First-principles data

We ran r²SCAN with semicore states on an O atom (bonded to 1 In and 2 Ga at 1.85 to 2.20 Å) in InGaZnO4 in a low-density amorphous state at 4.75 g/cm³ (quenched, defect-free, sample ID 6) (remark: such values missed their lab check; a learned potential made the glass) and found that its quadrupole coupling C_Q of ¹⁷O is 5.26 MHz. When one impact of a neutral 25 eV Ar atom on a-SiO2 surface at a free OH coverage of 1.4 per nm² (incident along the normal, on a line that passes 0.34 Å from O 0.6 Å below the top and 1.46 Å from Si 1.2 Å below the top, slab at 0 K, at the moment of the greatest force on the projectile) is calculated with r²SCAN+rVV10 on r²SCAN geometries (remark: not checked against measurements; one trajectory, not a mean; a learned potential made the glass), the potential energy (relative to the slab at rest and the projectile far away) is 8.83 eV.